Calculated properties

CaSn4Te5 (space group I4/mmm); r2SCAN+rVV10; me* (∥ ab) 0.13 m_e; electron m* (∥ c) 1.0 m_e
CuGeO3 (space group C2/m); r2SCAN+rVV10; electron effective mass along [010] 1.7 m_e; me* at 24° from the ab-plane normal 5.2 m_e; electron effective mass me* at 4° to [10−1] 36 m_e
wülfingite (zinc dihydroxide); r2SCAN; electron m* (∥ c) 0.42 m_e; electron effective mass along [010] 0.43 m_e; a-axis electron effective mass 0.45 m_e
MnPt2O6 (space group P-31m); r2SCAN; me* (∥ ab) 1.5 m_e; electron m* (∥ c) 0.67 m_e